Computed values

MoTiNbN3 in Amm2, no. 38 by DFT-r2SCAN => longest Nb bond length in the first coordination shell 2.198 angstrom
B-Nb2O5 in C2/c, no. 15, -1% uniaxial strain parallel to [010] by DFT-PBE => longest Nb bond length in the first coordination shell 2.245 angstrom, average Poisson strain 0.258 %
W2NbTaS8 in Pmm2, no. 25 by PBE+D3(BJ) => longest Nb bond length in the first coordination shell 2.465 angstrom
Nb3WO8 in Cmmm, +2% biaxial strain in the (010) plane by DFT-r2SCAN => longest Nb bond length in the first coordination shell 2.154 angstrom, strain component in the direction normal to (010) -0.798 %